First-principles data

Formula & System & Method & Remark & Result \\
\hline
chlorine interstitial defect in amorphous In-Ga-Zn oxide of metal composition In:Ga:Zn = 5:1:6 & at a site where it rests at charge -1 as a chloride ion, with Cl bonded to Zn at 2.32 Å, In at 2.52 Å, Zn at 2.60 Å, Zn at 2.79 Å, Fermi level at the conduction band minimum, against ½Cl2 & r2SCAN & a learned potential made the glass; not checked against measurements; one site in one model & E$_{f}$ (q = -1) -0.59 eV \\
N-for-O substitution in amorphous Ga-Zn oxide with 5 Ga to every 1 Zn & 3-fold O site, pre-defect distances 1.81/1.84 Å to Ga and 2.08 Å to Zn & r2SCAN & a learned potential made the glass; not checked against measurements, and a related check on crystals missed; the RPA puts such levels lower in energy; one site in one model & E$_{c}$ − ε(+1/−1) 1.41 eV \\
amorphous oxide of Ga and Zn in the atomic ratio 1:1 & O atom (bonded to 2 Ga and 1 Zn; 3.19 Å from the defect) at interstitial H (charge +1; as a hydroxyl; nearest metals Ga at 2.4 Å, Ga at 2.6 Å, Zn at 2.6 Å, Zn at 2.6 Å and Zn at 2.6 Å) & r2SCAN & such values missed their lab check; a learned potential made the glass; includes a lasting rearrangement of the glass & ¹⁷O QCC (C_Q) 5.53 MHz; EFG asymmetry parameter η 0.61 \\
amorphous oxide of Ga and Zn in the atomic ratio 1:2 & Zn atom (neighbours O at 2.00, 2.02, 2.12, 2.16 and 2.17 Å; nearest metal Zn at 2.82 Å), defect-free quenched configuration #2 & r²SCAN ΔSCF & not checked against measurements; a learned potential made the glass & Zn 2p core-level shift (CLS) from the mean Zn binding energy in the pristine film 0.01 eV \\
an As dangling bond (backed by two Ga and one Al) near the interface of Al2O3 on As-terminated GaAs(001) & 1.0 Å into the GaAs from interface 2, the lower As-terminated (001) face of GaAs against Al2O3, total charge 0, reaction: As-H → bare As + H in a nearby bond & r²SCAN + harmonic transition-state theory & one path at one site in one model; the bonds that change differ from those named; only H's modes are counted; no tunnelling; not checked against measurements & hydrogen-to-deuterium isotope effect on the forward reaction rate at 125 °C 2.4; hydrogen-to-deuterium isotope effect on the forward reaction rate at 400 °C 1.8 \\
amorphous SiO2 with 4.1 OH per nm² & reaction O-H* + SiH3Me → O-SiH2Me* + H2 (SiH3Me = methylsilane), 1.45 nm² cell & ωB97M-V//r²SCAN+rVV10 & r2SCAN+rVV10 missed its lab check on barriers; one patch of a glass that a learned potential made; the slab has a lower form & E$_{a}$ from the adsorbed state 1.78 eV; TS energy relative to separated reactants 1.25 eV \\
gas-phase dissociation InCpCl2⁻ (rearranged) → InCpCl⁻ (rearranged) + Cl & - & ωB97M-V//ωB97X-D3(BJ) & not checked against measurements & D(0 K) 2.59 eV \\
Sn-doped wurtzite Zn$_{0.67}$Mg$_{0.33}$O with Sn on 4.17% of cation sites and charge-compensating vacancies on 4.17% of cation sites & single-domain, fully relaxed Zn$_{28}$Mg$_{16}$Sn$_{2}$O$_{48}$ supercell, one special quasi-random structure & LDA & the same calculation in r2SCAN+rVV10 missed its lab check & piezoelectric tensor component d$_{31}$ -13.6 pm/V; piezoelectric tensor component d$_{15}$ -9.1 pm/V \\